First-principles data

formula, symmetry, case, theory, result
Pt₃NiAl₄, R3, "(0001) biaxial strain, ε = +0.5%", LDA, "electronic density of states near the Fermi level (within about 0.2 eV) 0.188 states/eV per atom; ΔE vs. the undeformed cell 0.715 meV/atom; average in-plane normal stress (+ tensile, − compressive) 1.647 GPa"
B1 InN, -, -, PBE+rVV10L, electronic density of states near the Fermi level (within about 0.2 eV) 0.014 states/eV per atom